Calculated properties

When Rh_Ga in ordered Ga0.875Al0.125As (space group F-43m) (chemically ordered alloy, 4a site, 4 As neighbors, mean bond length 2.46 Å) is calculated with HSE06, the shortest Rh–As bond length, q = +1 is 2.37 Å, the Δr(Rh) from the lattice site, q = +1 is 0.00 Å, the shortest Rh–As bond length, q = 0 is 2.36 Å, the Δr(Rh) from the lattice site, q = 0 is 0.12 Å, the shortest Rh–As bond length, q = -1 is 2.36 Å and the Δr(Rh) from the lattice site, q = -1 is 0.10 Å.
When Rh on Al's site in luzonite Ga3AlAs4 (space group P-43m) (an ordered alloy) is calculated with DD-RSH-CAM, the shortest Rh–As bond length, q = +2 is 2.36 Å, the Δr(Rh) from the lattice site, q = +2 is 0.02 Å, the shortest Rh–As bond length, q = +1 is 2.37 Å, the Δr(Rh) from the lattice site, q = +1 is 0.10 Å, the shortest Rh–As bond length, q = 0 is 2.37 Å and the Δr(Rh) from the lattice site, q = 0 is 0.30 Å.
We ran r2SCAN+rVV10 on Rh on Al's site in Al4Sb3As (space group P-43m) (an ordered alloy) (remark: this charge state isn't settled) and found that its shortest Rh–As bond length, q = +2 is 2.42 Å, its Δr(Rh) from the lattice site, q = +2 is 0.14 Å, its shortest Rh–As bond length, q = 0 is 2.44 Å, its Δr(Rh) from the lattice site, q = 0 is 0.25 Å, its shortest Rh–As bond length, q = -1 is 2.43 Å and its Δr(Rh) from the lattice site, q = -1 is 0.29 Å.
We ran r2SCAN on Rh on Al's site in InAl3As4 (space group P-43m) (an ordered alloy) and found that its shortest Rh–As bond length, q = +2 is 2.39 Å, its Δr(Rh) from the lattice site, q = +2 is 0.02 Å, its shortest Rh–As bond length, q = +1 is 2.41 Å, its Δr(Rh) from the lattice site, q = +1 is 0.03 Å, its shortest Rh–As bond length, q = -2 is 2.44 Å and its Δr(Rh) from the lattice site, q = -2 is 0.09 Å.
We ran DD-RSH-CAM on Rh_As in monoclinic As2Se3 (space group P21/c) (4e position, CN = 3 (Se), average neighbour distance 2.42 Å) and found that its shortest Rh–As bond length, q = -4 is 2.35 Å and its Δr(Rh) from the lattice site, q = -4 is 1.33 Å.